DFT results

crystal, space group, theory, mean electron mass [electron masses]
Ba₄Bi₂S, I4/mmm, r2SCAN meta-GGA, 0.30